Calculated properties

formula  symmetry  case  theory  remark  result
CsTmO2  R-3m  -  hybrid DFT (HSE06)  -  net magnetic moment μ 0.50 Bohr magnetons per atom
Zr5Te4  I4/m, #87  -0.8% biaxial strain in the (001) plane  OFR2  -  calculated E_gap 0.00 eV
PbGe2S3  P2_1/m, #11  -  PET-OMat-S (machine-learned potential)  doubtful: it relaxed to a cell whose proportions differ from the given one's by over 8%  bulk modulus 11 GPa
PbAs  P-3m1, #164  -  hybrid DFT (HSE06)  doubtful: it includes the strain energy of another functional's geometry  formation energy per atom 0.16 eV/atom
Ru7Co  R-3m  -  AM05  doubtful: it includes the strain energy of another functional's geometry  formation energy per atom 0.44 eV/atom
Zn5MgS6  C222, #21  -1% uniaxial strain along [001]  AM05  -  orientationally averaged effective hole mass (harmonic average) 0.503 m_0
C8H6N2O2Te4  P-1  +2% biaxial strain in the (010) plane  HSE06+D3(BJ)  -  calculated E_gap 0.18 eV
TaRhGa  Pnma  -  PBEsol+DMFT  -  largest long-lived d-shell local moment in the paramagnetic state 0.035 μ_B; instantaneous d-shell moment (maximum over sites) 1.231 μ_B; quasiparticle mass enhancement 1.041
Rh3Mn2Ge  P-3m1, #164  at 6 GPa  MS-PBEl  -  V/N 13.3 A^3/atom
Mg2NbO3  P-3m1  -  DFT (r2SCAN)  -  crystallographic density Dx 5.421 g cm⁻³; mean NN distance 2.095 Å; lattice constant a 2.906 Å; lattice parameter c 7.938 Å; mean distance d_avg of the 6 nearest atoms from the Nb site 2.298 Å
In2B4PSb5  P3m1, #156  -1.5% biaxial strain in the (0001) plane  rev-vdW-DF2  -  density of states within about 0.4 eV of the Fermi energy 0.328 states/eV per atom; mean in-plane stress (negative in compression) -0.958 GPa
Pd5YTe  P4/mmm, #123  -  DFT (r2SCAN)  -  reflectivity R(λ = 589 nm) 57.61 %; RI at 589 nm 2.910; Im(ñ) at 589 nm 3.488; RI at 193 nm 1.380; Im(ñ) at 193 nm 1.804
SnSrS3  Cmcm, #63  -  PET-MAD-S 1.6 (machine-learned potential)  -  wavenumber of the lowest-lying optical phonon at the Brillouin zone centre (negative if imaginary) 63.81 1/cm
CdPbTe2  C2/m, #12  -  SevenNet-0 (machine-learned potential)  -  wavenumber of the lowest-lying optical phonon at the Brillouin zone centre (negative if imaginary) 10.41 1/cm
Zn2NiSc3  P4/mmm, #123  -  PET-OMat-S (machine-learned potential)  -  wavenumber of the lowest-lying optical phonon at the Brillouin zone centre (negative if imaginary) 95.35 1/cm
chromium vanadate  C2/m, #12  on the lattice of NiVO4  DFT (r2SCAN)  -  net magnetic moment μ 0.50 Bohr magnetons per atom